InSbTe3 (Pnma, #62)
functional: r²SCAN+D3(BJ)
hole mass (harmonic mean over directions): 0.429 m_e

Cu2SiSe4 (I-42m, #121), neutral point defect Cu_Si, 35-site supercell
functional: DFT-PBEsol
density of states within about 0.4 eV of the Fermi level: 0.666 states/eV per atom

intermetallic Ti5In4 (110) (I4/mmm, #139), film thickness 21.4 Å
functional: DFT-r2SCAN
theoretical band gap: 0.00 eV

PdIrTe3 (palladium iridium telluride) (Cmc2_1, #36), (010) facet, film thickness 10.4 Å
functional: DFT-PBEsol
work function: 4.88 eV

Rb2Co2NiS4 (Fmmm), (110) surface, 4.9 Å film
functional: DFT-r2SCAN
surface energy: 0.68 J/m²

Pd3AsSe (001) (C2/m, #12), film thickness 6.4 Å
functional: HSE03
density of states within about 0.2 eV of the Fermi level: 0.542 states/eV per atom

intermetallic RhCu4Al5 (110) (P4/m, #83), film thickness 4.6 Å
functional: DFT-r2SCAN
mean distance to the nearest neighbour: 2.467 Å
distance between the film's outermost nuclei: 3.432 Å
shortest distance between two atoms: 2.456 Å

ordered Ta7W0.5Mo0.5 (P4/mmm, #123)
functional: HISS
density of states within about 0.4 eV of the Fermi level: 0.942 states/eV per atom